First-principles data

C in I4/mmm was studied in rev-vdW-DF2 (remark: doubtful: the cell is unstable against strain in DFT), where its elastic modulus C11 equals -75.96 GPa, its elastic modulus C12 equals 645.1 GPa, its elastic modulus C13 equals -2.01 GPa, its elastic modulus C33 equals 112.4 GPa and its elastic modulus C44 equals -11.51 GPa.

Within r²SCAN+rVV10, As4 Se7 Sn1 in P-3m1 is found to have a cell length a of 3.840 Å, a c of 22.16 Å, a volumetric mass density of 5.699 g/cm3 and an average distance from each atom to its closest neighbor of 2.704 Å.

Within rev-vdW-DF2, Ir5 Ni1 in Cmmm (under biaxial strain of +2% in the (001) plane) is found to have an electronic DOS in a window of about ±0.2 eV centered on the Fermi energy of 1.296 states/eV per atom.

Zr2RuGe2 in P4/mbm (+0.5% uniaxial strain along [110]) was studied in r2SCAN, where its cell length a equals 6.488 Å, its c equals 4.161 Å, its volumetric mass density equals 8.132 g/cm3, its average distance from each atom to its closest neighbor equals 2.592 Å, its shortest Zr nearest-neighbour distance equals 2.709 Å and its distance from Zr to its farthest first-shell neighbor equals 3.399 Å.

Within PET-OMat-S (machine-learned potential), Fe3 Ni12 Pd1 in P4/mmm is found to have a ΔH_f of -0.06 eV atom⁻¹.

Al5 La1 Mn2 in I4/mmm was studied in PET-OMat-S (machine-learned potential), where its frequency of the highest optical mode at Γ in the computed cell equals 301.9 cm^-1.

Within r²SCAN+D3(BJ), La6GeBi2 in Amm2 is found to have a cell volume per atom of 32.3 A^3/atom.

Within PBEsol, Ti7CoCu8 in Pmm2 (+3% uniaxial strain along [001]) is found to have a calculated electronic band gap of 0.00 eV.

Within HSE06, Br3 Cs1 Pb1 in P4/mbm (-3% axial strain in the [001] direction) is found to have a calculated electronic band gap of 2.50 eV.

Within r²SCAN+rVV10, MgMnIrPt in F-43m (remark: not the ground state) is found to have a cell volume per atom of 14.5 A^3/atom.

Within PBEsol, Ta15 Ti1 in Pm-3m is found to have a compression modulus of 200 GPa.

Within LDA, F4 Ir1 in Fdd2 (P = 5 GPa) is found to have an electronic DOS in a window of about ±0.2 eV centered on the Fermi energy of 0.728 states/eV per atom and a near-E_F spin polarization of -78.76 %.

Within r2SCAN, Mg2 O6 Sr1 U1 in R-3 is found to have a calculated electronic band gap of 2.47 eV.

Within PBEsol, Al1 Cs2 F6 in P-3m1 (P = 15 GPa) is found to have an elastic modulus C33 of 123.9 GPa, an elastic modulus C44 of 37.43 GPa, a polycrystalline Poisson's ratio ν (Hill average) of 0.386, an isotropic aggregate V_P of 4.870 km/s, a transverse wave speed c_T in a polycrystalline solid of 2.100 km/s and an elastic Debye temperature θ_D of 300.2 K.

Hf4 O4 Ti3 Zr1 in Cm (under biaxial strain of -0.8% in the (010) plane) was studied in PBEsol, where its electronic DOS in a window of about ±0.4 eV centered on the Fermi energy equals 0.372 states/eV per atom, its strain energy per atom equals 2.243 meV atom⁻¹ and its average of the two in-plane principal stresses (tension taken as positive) equals -3.181 GPa.

Within HSE06+D3(BJ), C3H9ISn in P2_1/m (P = 1.5 GPa) is found to have a calculated electronic band gap of 4.68 eV.

R-Nb2O5 in C2/m (-1.5% biaxial strain in the (100) plane) was studied in HSE06, where its calculated minimum direct band gap equals 4.422 eV and its harmonic average of the effective mass of holes over crystal directions equals 1.841 m0. Experiment gives unstrained Nb2O5 (orthorhombic, Pbam) a band gap of 3.5 eV.

Cu1 Ga2 Ge1 O5 in P3m1 was studied in PBEsol+DMFT, where its largest persistent d-electron local moment in the paramagnet equals 0.004 Bohr magnetons, its maximum instantaneous local moment of a d shell equals 0.183 Bohr magnetons and its quasiparticle mass renormalisation equals 1.000.

Within r2SCAN, As1 Pd1 Rh1 in P4/nmm (+0.8% axial strain in the [100] direction) is found to have an electronic DOS in a window of about ±0.2 eV centered on the Fermi energy of 0.145 states/eV per atom, a strain energy per atom of 0.413 meV atom⁻¹ and a uniaxial stress σ (positive in tension) of 1.045 GPa.

Within r2SCAN, Ga2 Mg2 Sn3 in P-1 (at the lattice parameters of In2Ga2Sn3) is found to have an electronic DOS in a window of about ±0.2 eV centered on the Fermi energy of 0.448 states/eV per atom.

chalcopyrite CdSnAs2 (-1% axial strain in the [100] direction) was studied in r2SCAN, where its strain energy per atom equals 0.447 meV atom⁻¹ and its uniaxial stress σ (positive in tension) equals -0.453 GPa.

Within PET-OMAD-S (machine-learned potential), Ag1 Cd2 Cu3 Si2 Te8 in C2 is found to have a cell volume per atom of 28.2 A^3/atom.

Within HSE06, B2 Ba1 Ga2 O7 in Cmcm (under biaxial strain of -3% in the (001) plane) is found to have a calculated electronic band gap of 6.02 eV.

Ag1 Fe1 O8 Ti3 in Cm was studied in PBE+U, where its calculated band gap on the k-point mesh, which may exceed the true gap (0 if below 0.1 eV) equals 1.89 eV.